Calculated properties

| Compound | System | Theory | Remark | Fermi level above the valence band edge [eV] |
|---|---|---|---|---|
| BP (F-43m) with C on 1.56% of the B sites (6.7×10²⁰ cm⁻³) | periodic array of neutral dopants, at the undoped r2SCAN lattice, no spin-orbit coupling | DFT (r2SCAN) | the same calculation in HSE06 missed its lab check; the Fermi level is uncertain | 1.502 |